When AlGeLiO6Si [P2, monoclinic] is calculated with r2SCAN, the electron effective mass m* is 0.52 mₑ.
When C4H6 [C2/m, monoclinic] (ε_biax = -0.75% in the (001) plane) is calculated with r2SCAN, the electron effective mass m* is 0.66 mₑ.
We ran HLE16 on F2O6P2Si [P-3, trigonal] (ε_biax = -1.5% in the (0001) plane) and found that its electron effective mass m* is 0.91 mₑ.
We ran r2SCAN on CdMoO6Sr2 [Fm-3m, cubic] and found that its electron effective mass m* is 2.10 mₑ.
We ran r2SCAN on GeLiNO [Pmmn, orthorhombic] and found that its electron effective mass m* is 0.33 mₑ.
When Au2CdGeS4 [Pmn21, orthorhombic] is calculated with r2SCAN, the electron effective mass m* is 0.49 mₑ.
When β-tridymite O2Si (shear strain of +1.5% between the [11-20] and [0001] directions) is calculated with PBEsol, the electron effective mass m* is 0.58 mₑ. Experimentally, O2Si (amorphous) has an electron mass of 0.5 m_e (film, tunnelling effective mass, thermally grown thin oxide, Fowler-Nordheim tunnelling).
When BiPSe3 [P21/m, monoclinic] (keeping the BiAsSe3 lattice) is calculated with AM05, the electron effective mass m* is 0.15 mₑ.
We ran PBEsol on CsSbTe2 [R3m, rhombohedral] and found that its electron effective mass m* is 0.14 mₑ.
We ran LDA on O4TiZr [P-421m, tetragonal] (under uniaxial strain of +2% in the [001] direction, other dimensions fixed) (remark: doubtful) and found that its electron effective mass m* is 1.17 mₑ.
When Mg6O8Ti [Fm-3m, cubic] (under uniaxial strain of -1% in the [001] direction) is calculated with PBEsol (remark: doubtful), the electron effective mass m* is 2.78 mₑ.
We ran r2SCAN on Al5Sb3Te3 [Pmm2, orthorhombic] and found that its electron effective mass m* is 0.21 mₑ.
We ran MS-PBEl on HfRb4Se4 [I-42m, tetragonal] and found that its electron effective mass m* is 0.61 mₑ.
We ran HSE06 on B2InN3 [P63/m, hexagonal] and found that its electron effective mass m* is 0.31 mₑ.
We ran PBEsol on chalcopyrite As2CdSi (under uniaxial strain of -2% in the [001] direction) and found that its electron effective mass m* is 0.05 mₑ.
We ran PBEsol on Pb2CdS3 [Immm] (remark: doubtful) and found that its electron effective mass m* is 0.19 mₑ.
When Hf2Pb3S7 [I4/mmm, tetragonal] is calculated with HSE06 (remark: doubtful: the result may have an error that comes from the set-up or the analysis), the electron effective mass m* is 0.29 mₑ.
When In2N3Sc [P3m1, trigonal] is calculated with rSCAN, the electron effective mass m* is 0.17 mₑ.
When FeTeCl7 [P1] (at 2 GPa) is calculated with LDA (remark: doubtful), the electron effective mass m* is 5.82 mₑ.
We ran r²SCAN+D3(BJ) on GeInS3 [C2/m, monoclinic] (external pressure of 1.5 GPa) and found that its electron effective mass m* is 0.31 mₑ.
When thoreaulite (O6SnTa2) is calculated with PBEsol (remark: doubtful), the electron effective mass m* is 1.52 mₑ.
We ran PBEsol on BaSrZnP2 [Cmc21] and found that its electron effective mass m* is 0.33 mₑ.
We ran r²SCAN+rVV10 on Cl6KLiMn [P312, trigonal] (remark: doubtful) and found that its electron effective mass m* is 5.94 mₑ.
When AlAsO4 [C2221] is calculated with LDA, the electron effective mass m* is 0.51 mₑ.